Computed values

1. beta-silicon nitride (space group P6_3/m), vacancy-O pair (Va_Si–O_i), charge -3, spin 1/2, about Cs symmetry, nucleus: Si with 4 N at 1.62 to 1.79 Å, 4.82 Å from the atom with the most spin: r²SCAN on HSE06 geometries (remark: the isotropic part lacks core polarization) Fermi-contact hyperfine coupling a for silicon-29 -3.19 MHz, axial spin-dipolar term b of the ²⁹Si A-tensor (A∥ = a_iso + 2b) -0.46 MHz
2. alpha-quartz SiO2 (space group P3221), vacancy of Si next to interstitial H, charge 0, spin 1/2, about C1 symmetry, nucleus: Si with 4 O at 1.60 to 1.61 Å, 4.09 Å from the atom with the most spin: DFT-HSE06 (remark: the isotropic part lacks core polarization) Fermi-contact hyperfine coupling a for silicon-29 -0.35 MHz, axial spin-dipolar term b of the ²⁹Si A-tensor (A∥ = a_iso + 2b) -0.24 MHz
3. sinoite (disilicon dinitride oxide), antisite N on the O sublattice (N_O), charge 0, spin 1/2, about Cs symmetry, nucleus: Si with 1 O at 1.62 Å and 3 N at 1.72 Å, 4.17 Å from the atom with the most spin, mean of 2 alike: DD-PBE0 on HSE06 geometries (remark: the isotropic part lacks core polarization) Fermi-contact hyperfine coupling a for silicon-29 -4.29 MHz, axial spin-dipolar term b of the ²⁹Si A-tensor (A∥ = a_iso + 2b) -0.62 MHz
4. silicon, C-Zn pair (C_Si–Zn_Si), charge -1, spin 1/2, about Cs symmetry, nucleus: Si with 4 Si at 2.36 to 2.37 Å, 3.88 Å from the atom with the most spin, mean of 2 alike: PBEsol on HSE06 geometries (remark: the isotropic part lacks core polarization) Fermi-contact hyperfine coupling a for silicon-29 -6.66 MHz, axial spin-dipolar term b of the ²⁹Si A-tensor (A∥ = a_iso + 2b) -2.30 MHz
5. 4H-SiC (space group P63mc), vacancy of Si, 4H polytype, charge -1, spin 3/2, on the hexagonal site of Si, about C3v symmetry, nucleus: Si with 4 C at 1.83 to 1.91 Å, 1.83 Å from the atom with the most spin, mean of 9 alike: DFT-HSE06 (remark: the isotropic part lacks core polarization) Fermi-contact hyperfine coupling a for silicon-29 8.93 MHz, axial spin-dipolar term b of the ²⁹Si A-tensor (A∥ = a_iso + 2b) -0.23 MHz
6. zinc-blende SiGe (space group F-43m), vacancy of Ge, an ordered alloy, charge -2, spin 1, about D2d symmetry, nucleus: Si with 4 Ge at 2.40 to 2.41 Å, 4.19 Å from the atom with the most spin, mean of 8 alike: PBEsol on HSE06 geometries (remark: a lower, rearranged state exists; the state is in doubt; the isotropic part lacks core polarization) Fermi-contact hyperfine coupling a for silicon-29 -5.82 MHz, axial spin-dipolar term b of the ²⁹Si A-tensor (A∥ = a_iso + 2b) -1.13 MHz